Calculated properties

TiMoRu3Co3 in #6 | LDA (remark: doubtful: it includes the strain energy of another functional's geometry) | formation enthalpy -0.14 eV/atom
InBO3 (indium orthoborate) in #59 | PBE | formation enthalpy -1.89 eV/atom
CoAuAg6In4 in #8 | LDA | formation enthalpy 0.01 eV/atom
ordered Sn0.5Ge0.5F4 in #12 | PBE+D3(BJ) | formation enthalpy -2.32 eV/atom
Cs2PbSnBr2Cl4 in I4/mmm | r2SCAN | formation enthalpy -1.63 eV/atom
Ir2NiCuAl4 in #65 | PBE (remark: doubtful: it includes the strain energy of another functional's geometry) | formation enthalpy -0.66 eV/atom
HfTi2VO8 in Pmmm | PBE (remark: doubtful: it includes the strain energy of another functional's geometry) | formation enthalpy -2.93 eV/atom
TaNbS2Se2 in P3m1 | LDA (remark: doubtful: it includes the strain energy of another functional's geometry) | formation enthalpy -1.09 eV/atom
Au3Ag2 in P4/mmm | PET-OMat-S (machine-learned potential) | formation enthalpy -0.04 eV/atom
SiIn in #186 | PET-MAD-S 1.6 (machine-learned potential) | formation enthalpy 0.47 eV/atom
CdBe4S4Te in #160 | MACE-MPA-0 (machine-learned potential) | formation enthalpy -0.70 eV/atom
MoSSe in #186 | PBE+D3(BJ) | formation enthalpy -0.85 eV/atom
BaAl2SnO6 in #123 | LDA (remark: doubtful: it includes the strain energy of another functional's geometry) | formation enthalpy -2.63 eV/atom
Ni3Cu3Sn2 in Pm | SCAN (remark: doubtful: it includes the strain energy of another functional's geometry) | formation enthalpy -0.04 eV/atom
BiMn2AsO6 in #146 | PBE | formation enthalpy -1.39 eV/atom
ErRuNiSi2 in #119 | PBE | formation enthalpy -0.83 eV/atom
NaAlSi in #129 | PBE (remark: doubtful: it includes the strain energy of another functional's geometry) | formation enthalpy -0.10 eV/atom
BaNd2Mn2O7 in I4/mmm | PBE+U | formation enthalpy -2.97 eV/atom
MgCd3Zn3Se7 in R3m | PET-OMat-S (machine-learned potential) | formation enthalpy -0.73 eV/atom
SrPbZr2O6 in #123 | PBE (remark: doubtful: it includes the strain energy of another functional's geometry) | formation enthalpy -2.87 eV/atom
LiInO2 (lithium indium oxide) in #166 | MACE-MPA-0 (machine-learned potential) | formation enthalpy -1.84 eV/atom
Ag2CuSn in #25 | PBE+D3(BJ) (remark: doubtful: it includes the strain energy of another functional's geometry) | formation enthalpy 0.03 eV/atom
ZrC (zirconium monocarbide) in #194, NiAs-type input structure | rSCAN | formation enthalpy -0.50 eV/atom; vs observed: ZrC (cubic, Fm-3m): formation enthalpy = -47.7 kcal/mol, or -1.03 eV/atom
Ti5C2N3 in #166 | WC (remark: doubtful: it includes the strain energy of another functional's geometry) | formation enthalpy -1.57 eV/atom
Gd2Cu2Pb in P4/mbm | PBE+U | formation enthalpy -0.33 eV/atom
LaPbAlTiO6 in P4/nmm | SCAN (remark: doubtful: it includes the strain energy of another functional's geometry) | formation enthalpy -3.14 eV/atom
LiAgCrF6 in #163 | PBE+U | formation enthalpy -2.48 eV/atom
PdPtGaAl in #99 | PBEsol | formation enthalpy -0.74 eV/atom
InB5N3P3 in #156 | r2SCAN (remark: doubtful: it includes the strain energy of another functional's geometry) | formation enthalpy -0.26 eV/atom
InAl3O6 in R3 | LDA (remark: doubtful: it includes the strain energy of another functional's geometry) | formation enthalpy -2.94 eV/atom
HgGeSeTe in #123 | PET-OMat-S (machine-learned potential) | formation enthalpy -0.04 eV/atom
SnHfSi2O8 in Cmmm | r2SCAN | formation enthalpy -2.67 eV/atom